Computed values

At the PET-OMat-S (machine-learned potential) level, monoclinic Sn4Se3S in No. 5 shows a volume of 28 Å³ per atom.